DFT results

We ran TPSS on NbCrSi [P-62m] (+1.6% uniaxial strain along [11-20]) and found that its DOS within ~0.2 eV of E_F is 0.521 states/eV per atom, its strain energy is 3.007 meV atom⁻¹ and its stress along the uniaxial loading direction (positive for tension) is 4.449 GPa.
When Fe3Co2 intermetallic [I4/mmm] is calculated with PET-OMat-S (machine-learned potential), the polycrystalline shear modulus in the Voigt-Reuss-Hill approximation is 86.88 GPa, the polycrystalline Young's modulus (Hill) is 224.0 GPa, the elastic stiffness c11 is 251.3 GPa, the elastic stiffness c12 is 144.1 GPa, the elastic stiffness c13 is 139.2 GPa and the elastic stiffness c33 is 244.8 GPa.
When tin tungsten selenide (SnWSe5) [I4mm] is calculated with PBEsol, the DOS within ~0.2 eV of E_F is 0.407 states/eV per atom.
When AlGa3P3As [Cm] (+3% uniaxial strain parallel to [010]) is calculated with r2SCAN+rVV10, the computed smallest direct gap is 1.652 eV.
We ran r2SCAN+D4 on K5RbS6 [Amm2] (-1.5% biaxial strain in the (100) plane) and found that its strain energy is 1.671 meV atom⁻¹ and its average in-plane normal stress (+ tensile, − compressive) is -0.577 GPa.
We ran PBE+U on strontium iron vanadium oxide (Sr2FeVO6) [P4/mmm] (16 GPa) and found that its net magnetic moment μ is 0.5 μB/atom.
When HfNbO4 [R-3m] is calculated with r2SCAN, the average volume per atom is 11 Å^3/atom.
We ran PBEsol on barium calcium zirconium oxide (BaCaZr2O6) [Imm2] and found that its relative energy E_rel (reference: Amm2 structure) is -36.03 meV atom⁻¹.
When ZnC2Se2 [Pc] (at 2 GPa) is calculated with PBEsol, the longest Se bond length in the first coordination shell is 2.065 Å and the relative volume change is -3.060 %.
We ran revTPSS on Pb3CGe2 [P3m1] (remark: doubtful: it includes the strain energy of another functional's geometry) and found that its formation enthalpy is 0.8 eV/atom.
We ran PET-OMat-S (machine-learned potential) on NiAg3 intermetallic [Cmmm] and found that its average volume per atom is 16 Å^3/atom.
We ran PBEsol on ferroelectric LiNbO3 [R3c] and found that its static dielectric constant κ is 39. Measurements on it find a static permittivity of 28 (single crystal, along polar axis).
When a 2D sheet of CrGeTe3 is calculated with HSEsol, the computed energy band gap is 1.0 eV.
When indium aluminum oxide (InAlO3) [C2/m] is calculated with PBE (remark: doubtful), the harmonic mean of the directional hole effective masses is 4.808 mₑ.
We ran PBE+D3(BJ) on bismuth iodide (BiI2) [I4/mmm] and found that its bulk resistivity × MFP, basal plane is 15.82 10⁻¹⁶ Ω m² and its ρ × λ parallel to the c axis is 50.23 10⁻¹⁶ Ω m².
When In5PAs2Sb2 [R3m] is calculated with LDA, the average volume per atom is 29 Å^3/atom.